Computed values

With WC, we obtain for SnF2 in P41212 (+1.6% uniaxial strain along [100], other dimensions held) (remark: doubtful: it includes the strain energy of another functional's geometry) an energy relative to the unstrained structure of 5.374 meV/atom.
Calculations on Ge1 Mg1 N2 in P3m1 (uniaxially strained by -1.6% along [0001]) with PW91 yield an energy relative to the unstrained structure of 2.424 meV/atom and a uniaxial stress σ (positive in tension) of -3.790 GPa.